Relaxed structures from a DFT study of an O vacancy near the interface of GeO2 on Ge(111)

They can include metastable forms and reference structures, such as a clean host or a free molecule. Learned potentials proposed many of the starting structures, and made any amorphous part.

A periodic cell (Ge238H8O127, charge -2), relaxed in HSE06:
373
Lattice="10.0349 10.4286 0 -14.0489 10.4286 0 0.332 0.7601 27.855" pbc="T T T"
Ge -9.852 10.63 0.798
Ge 2.189 10.644 0.803
Ge -7.861 14.106 0.816
Ge 4.175 14.107 0.813
Ge -7.939 7.212 0.877
Ge 4.101 7.21 0.866
Ge -0.13 0.289 0.995
Ge 2.098 3.605 0.951
Ge -0.016 7.141 0.975
Ge -2.132 10.719 0.999
Ge 0.091 14.047 0.962
Ge -2.022 17.573 0.988
Ge -1.948 3.741 1.139
Ge -3.952 14.168 1.137
Ge -3.87 7.263 1.223
Ge -5.913 10.657 1.183
Ge 6.125 10.652 1.182
Ge -5.877 17.691 1.218
Ge 0.031 9.549 1.484
Ge -12.014 9.55 1.489
Ge -5.942 6.022 1.627
Ge 2.094 6.009 1.597
Ge -9.883 12.946 1.645
Ge 0.088 16.446 1.613
Ge -7.95 16.452 1.621
Ge 2.155 12.953 1.657
Ge 0.072 2.568 1.837
Ge -7.953 9.464 1.801
Ge 4.083 9.461 1.799
Ge -1.932 12.999 1.842
Ge -5.95 12.997 1.868
Ge 6.088 12.995 1.862
Ge -1.929 6.024 1.994
Ge -3.938 16.45 1.992
Ge -3.954 9.522 2.064
Ge 8.085 9.521 2.063
Ge -5.941 6.01 4.125
Ge 2.081 6.015 4.093
Ge -11.968 9.525 4.058
Ge 0.075 9.524 4.055
Ge -9.92 12.96 4.133
Ge 2.122 12.964 4.142
Ge -7.948 16.44 4.12
Ge 0.076 16.446 4.106
Ge -7.946 9.499 4.244
Ge 4.096 9.496 4.243
Ge 0.092 2.554 4.271
Ge -5.952 13.007 4.301
Ge -1.913 12.983 4.275
Ge 6.087 13.004 4.297
Ge -1.921 6.015 4.399
Ge 8.11 9.507 4.449
Ge -3.928 16.442 4.398
Ge -3.931 9.508 4.45
Ge 4.09 4.863 4.946
Ge -9.983 8.338 4.972
Ge 2.059 8.335 4.969
Ge -11.931 11.811 4.997
Ge 0.112 11.81 5.001
Ge 2.084 15.293 4.956
Ge -3.979 4.89 5.106
Ge 0.129 4.869 5.073
Ge -5.966 8.297 5.072
Ge 6.076 8.296 5.075
Ge -1.873 8.365 5.105
Ge -7.95 11.82 5.057
Ge 4.092 11.817 5.059
Ge -3.933 11.862 5.111
Ge 8.108 11.861 5.108
Ge -5.986 15.322 5.107
Ge -1.877 15.297 5.078
Ge -3.882 18.791 5.102
Ge 4.081 4.862 7.413
Ge 2.076 15.287 7.424
Ge 0.118 4.858 7.514
Ge -9.971 8.334 7.46
Ge -5.966 8.312 7.52
Ge 2.071 8.331 7.457
Ge 6.075 8.31 7.524
Ge -11.943 11.814 7.475
Ge -7.945 11.832 7.502
Ge 0.102 11.811 7.48
Ge 4.098 11.827 7.505
Ge -3.935 11.855 7.537
Ge 8.105 11.853 7.535
Ge -1.887 15.285 7.519
Ge -3.977 4.887 7.551
Ge -1.903 8.35 7.563
Ge -5.983 15.319 7.553
Ge -3.913 18.775 7.559
Ge 0.081 0.253 8.313
Ge 2.125 3.703 8.328
Ge -1.932 3.755 8.303
Ge -7.978 7.15 8.309
Ge 4.064 7.149 8.311
Ge 0.101 7.163 8.341
Ge 6.107 10.647 8.295
Ge -9.938 10.659 8.287
Ge -5.937 10.65 8.29
Ge -1.926 10.688 8.319
Ge 2.106 10.654 8.295
Ge 0.119 14.129 8.338
Ge 4.044 14.146 8.335
Ge -8.001 14.151 8.33
Ge -3.938 14.186 8.306
Ge -1.908 17.592 8.338
Ge -3.949 7.203 8.375
Ge -5.955 17.631 8.384
Ge -1.948 3.764 10.738
Ge 6.113 10.646 10.74
Ge -9.914 10.667 10.735
Ge -5.924 10.653 10.733
Ge 2.129 10.651 10.744
Ge -3.949 14.195 10.742
Ge 2.134 3.728 10.8
Ge -7.967 7.134 10.777
Ge 0.109 7.143 10.783
Ge 4.062 7.132 10.778
Ge -1.93 10.696 10.764
Ge 10.107 10.69 10.758
Ge -8.024 14.15 10.788
Ge 0.131 14.138 10.816
Ge 4.021 14.137 10.795
Ge -1.912 17.577 10.782
Ge -3.972 7.195 10.85
Ge -5.983 17.624 10.863
Ge -11.937 9.504 11.427
Ge 0.098 9.498 11.436
Ge -5.975 13.002 11.441
Ge 0.077 2.612 11.496
Ge -7.917 9.463 11.517
Ge 4.129 9.454 11.539
Ge -1.934 13.045 11.527
Ge 6.07 12.993 11.455
Ge -1.935 6.065 11.625
Ge -3.926 9.535 11.641
Ge -3.945 16.49 11.641
Ge -5.989 6.002 11.709
Ge 2.091 6.019 11.746
Ge 8.115 9.534 11.655
Ge -9.966 12.932 11.717
Ge 2.084 12.914 11.733
Ge -8.006 16.436 11.715
Ge 0.08 16.451 11.709
Ge -11.94 9.484 13.819
Ge 0.13 9.452 13.824
Ge -5.977 13.029 13.844
Ge 0.062 2.637 13.915
Ge 6.044 13.009 13.86
Ge -7.873 9.446 13.951
Ge 4.141 9.405 13.973
Ge -1.924 13.072 13.958
Ge -1.982 6.041 14.081
Ge -3.909 9.543 14.123
Ge 8.112 9.542 14.142
Ge -3.988 16.473 14.105
Ge -6.029 5.934 14.221
Ge -9.983 12.9 14.243
Ge -8.044 16.382 14.228
Ge 0.025 16.486 14.214
Ge 1.985 6.085 14.267
Ge 2.072 12.829 14.261
Ge -12.122 11.728 14.715
Ge -7.834 11.733 14.745
Ge -0.082 11.687 14.736
Ge -3.97 11.958 14.658
Ge 8.07 11.957 14.653
Ge -3.951 4.815 14.804
Ge -1.832 8.403 14.768
Ge -9.939 8.481 14.779
Ge 4.224 11.677 14.792
Ge -5.972 15.253 14.814
Ge -3.852 18.836 14.769
Ge -0.035 4.867 14.939
Ge -5.884 8.302 14.882
Ge 6.142 8.306 14.924
Ge 2.094 8.469 14.886
Ge 1.937 15.145 15.041
Ge -2.011 15.331 14.959
Ge 3.921 4.785 15.072
O -2.051 2.16 16.317
H -3.786 4.66 16.31
O -7.213 11.218 16.341
O -4.12 12.56 16.33
H -5.807 15.074 16.318
O 4.86 11.186 16.372
O -12.756 11.499 16.373
O -0.752 11.49 16.38
O -1.462 8.61 16.506
O -9.948 9.034 16.495
O 2.049 9.122 16.495
O -3.403 19.036 16.498
O -5.619 8.323 16.658
O 6.456 8.277 16.678
O 3.761 4.25 16.762
O 1.717 14.759 16.761
O 1.331 6.68 17.049
O 3.926 7.249 17.217
Ge 0.246 5.381 17.328
O -8.039 7.199 17.311
Ge -3.297 20.569 17.32
Ge -1.273 10.124 17.353
Ge -1.78 15.696 17.403
O -0.698 17.065 17.43
O -5.73 5.658 17.681
O -7.815 16.06 17.662
Ge -6.384 7.266 17.817
Ge 5.532 7.256 17.785
Ge -9.59 7.871 17.754
O -2.905 10.477 17.902
O 9.127 10.472 17.861
Ge -3.867 11.923 17.919
Ge 8.164 11.931 17.908
O 4.407 13.363 17.938
Ge 2.321 8.018 17.996
Ge -7.062 11.725 17.986
Ge 4.939 11.68 18.043
O -7.735 13.324 18.03
Ge 2.896 3.927 18.222
O 1.18 4.139 18.182
Ge 0.92 14.25 18.215
O -0.81 14.434 18.155
O -1.113 5.932 18.299
O -3.147 16.258 18.333
O 1.244 12.58 18.524
O -12.176 10.032 18.62
O -0.125 9.98 18.635
O -5.442 11.629 18.604
O 6.609 11.653 18.599
O -10.88 12.661 18.552
Ge -7.264 14.831 18.749
O -0.974 2.704 18.799
O -3.033 13.164 18.808
Ge 4.85 14.812 18.751
O -3.458 4.482 18.907
O -7.965 10.57 18.895
O -5.53 14.869 18.862
O 4.013 10.661 19.041
O -3.441 7.284 19.285
O -5.426 17.669 19.325
Ge -2.456 5.835 19.373
O 5.819 7.716 19.444
O -9.586 8.404 19.403
Ge -4.512 16.183 19.394
O 3.538 4.89 19.541
O -6.202 7.817 19.454
Ge -11.608 11.419 19.529
O 1.53 15.282 19.503
Ge 0.56 11.317 19.566
Ge -8.961 9.876 20.113
Ge 7.329 7.936 20.275
Ge -4.672 7.984 20.298
Ge -0.286 2.549 20.391
O 7.634 9.642 20.356
O -4.399 9.689 20.386
O -0.866 11.929 20.394
Ge -2.228 12.967 20.351
O -7.875 14.827 20.389
O 4.18 14.859 20.366
O 1.099 1.506 20.491
O 1.747 10.766 20.637
O -10.311 10.875 20.556
Ge 3.579 11.18 20.812
Ge 2.527 15.039 20.899
Ge -9.517 15.052 20.933
O 0.269 4.05 21.047
O -2.012 5.697 21.041
O -1.694 14.484 21.005
O -4.083 15.961 21.057
O -3.541 12.344 21.333
O 8.433 12.318 21.328
O -8.036 9.592 21.549
O 3.951 9.503 21.587
O 0.566 6.737 21.723
Ge 7.871 10.715 21.689
Ge -4.137 10.766 21.717
O -1.575 17.17 21.698
O -4.798 7.161 21.843
O -6.824 17.574 21.842
Ge -0.529 5.359 21.894
O -10.072 13.685 21.879
O 1.904 13.734 21.87
Ge -2.57 15.714 21.884
O 2.559 16.457 21.909
O 4.553 5.998 21.986
O 0.219 9.498 22.642
O -2.842 9.982 22.591
O 9.194 9.975 22.57
O 6.407 10.83 22.612
O -5.623 10.913 22.606
O -1.778 19.947 22.597
Ge -6.142 6.66 22.834
Ge 5.901 6.667 22.871
Ge -1.203 18.329 22.922
Ge 0.899 7.918 22.951
Ge -8.161 9.021 23.185
Ge 3.933 9.04 23.218
H -0.85 4.996 23.321
O -9.548 7.969 23.297
H -2.831 15.35 23.324
O -11.965 12.257 23.387
O 0.07 12.259 23.405
O 2.531 8 23.495
H 6.578 11.142 23.509
H -5.45 11.158 23.523
Ge -10.662 13.41 23.482
Ge 1.376 13.407 23.483
O -6.789 8.056 23.649
O 5.276 8.025 23.741
Ge -12.013 10.612 23.944
O -5.658 5.449 24.037
Ge 0.054 10.611 23.967
O -7.63 15.861 24.052
O 2.758 4.441 24.211
O 0.753 14.873 24.212
O -0.077 7.411 24.335
Ge -2.869 9.8 24.296
O -2.112 17.876 24.348
Ge -4.907 20.226 24.276
O -8.098 10.311 24.368
O 4.008 10.305 24.465
O 2.642 12.821 24.547
O -3.274 8.141 24.562
O -9.419 12.813 24.571
O -5.305 18.569 24.558
O -1.35 10.302 24.932
O -3.376 20.719 24.903
O -4.069 10.875 24.974
O 7.965 10.885 24.962
O -10.775 10.338 25.145
O 1.284 10.379 25.182
Ge -9.277 11.21 25.277
Ge 2.8 11.227 25.287
O -2.096 3.1 25.772
Ge 2.931 5.046 25.829
Ge -5.87 5.491 25.779
Ge 0.425 6.751 25.836
O -4.092 13.532 25.761
Ge 0.918 15.493 25.821
Ge -7.866 15.904 25.784
Ge -1.588 17.192 25.84
O -0.147 5.103 25.938
O -2.83 5.775 25.907
O -2.15 15.544 25.934
O -4.821 16.214 25.896
O 2.143 6.582 26.032
O 0.137 17.044 25.961
Ge -3.55 7.342 26.06
Ge -5.564 17.77 26.06
O 4.532 5.496 26.288
O -5.249 7.034 26.317
O 2.515 15.963 26.28
O -7.251 17.443 26.349
Ge -3.936 11.905 26.369
Ge 8.103 11.899 26.368
Ge -1.706 4.605 26.578
Ge -3.711 15.037 26.574
O -7.208 14.7 26.893
O 4.816 14.712 26.885
O -8.906 11.347 26.962
O 3.134 11.436 26.977
O 2.383 3.937 27.058
O -0.157 7.765 27.112
O 0.361 14.407 27.063
O -2.149 18.208 27.118
O -0.395 1.315 27.182
H -7.627 8.122 27.215
H 4.42 8.123 27.204
O -2.403 11.759 27.192
O -5.345 11.436 27.274
O 6.699 11.42 27.275
O -3.109 8.382 27.368
O -5.108 18.81 27.365
